Computed values

At the PBEsol level, AuIn2 (space group Fm-3m) (+1% biaxial strain in the (111) plane) (remark: doubtful) shows a total energy per atom referenced to zero strain of 1.053 meV per atom.

According to PET-MAD-S 1.6 (machine-learned potential), ScGaN2 (space group R-3m) (+0.5% biaxial strain in the (0001) plane) has a total energy per atom referenced to zero strain of 0.861 meV per atom and an avg. in-plane stress (+ = tension) of 2.646 GPa.

According to r2SCAN, bcc molybdenum (under +4.5% shear between [001] and [110]) (remark: doubtful) has a total energy per atom referenced to zero strain of 10.68 meV per atom.

At the rigid-ion Morse (force field) level, alpha-lithium aluminum oxide (space group R-3m, rhombohedral) (-4.5% strain along the [0001] axis, no transverse cell relaxation) shows a total energy per atom referenced to zero strain of 15.12 meV per atom and a uniaxial stress (tension positive) of -14.18 GPa.

According to r²SCAN+D3(BJ), zincblende cadmium telluride (space group F-43m, cubic) (+2.25% biaxial (111) strain at constant perpendicular cell length) has a total energy per atom referenced to zero strain of 10.17 meV per atom and an avg. in-plane stress (+ = tension) of 2.003 GPa.

According to PET-MAD-S 1.6 (machine-learned potential), AlB2-type tantalum diboride (-2% equibiaxial strain in (11-20)) has a total energy per atom referenced to zero strain of 13.13 meV per atom and an avg. in-plane stress (+ = tension) of -11.72 GPa.

At the LDA level, cubic indium(III) phosphide (space group F-43m, cubic) (-1.5% uniaxial deformation along [111]) shows a total energy per atom referenced to zero strain of 1.948 meV per atom and a uniaxial stress (tension positive) of -1.652 GPa.

According to PBE+D3(BJ), zincblende aluminum arsenide (space group F-43m, cubic) (-2.25% biaxial (001) strain at constant perpendicular cell length) has a total energy per atom referenced to zero strain of 12.54 meV per atom and an avg. in-plane stress (+ = tension) of -4.071 GPa.

At the PET-OMat-S (machine-learned potential) level, c-boron arsenide (+3% equibiaxial strain in (001)) shows a total energy per atom referenced to zero strain of 20.55 meV per atom and an avg. in-plane stress (+ = tension) of 7.569 GPa.

At the PBEsol level, PbFCl-type lanthanum fluoride sulfide (+3% biaxial (001) strain at constant perpendicular cell length) shows a total energy per atom referenced to zero strain of 21.30 meV per atom and an avg. in-plane stress (+ = tension) of 6.038 GPa.

At the PBEsol level, GaAl3N4 (space group I-42m, tetragonal) (-4.5% biaxial (100) strain at constant perpendicular cell length) shows a total energy per atom referenced to zero strain of 65.51 meV per atom and an avg. in-plane stress (+ = tension) of -23.76 GPa.

According to PBEsol, Ge5Si (space group P3m1) (+2.25% biaxial strain in the (11-20) plane, other dimensions held) has a total energy per atom referenced to zero strain of 11.95 meV per atom and an avg. in-plane stress (+ = tension) of 3.571 GPa.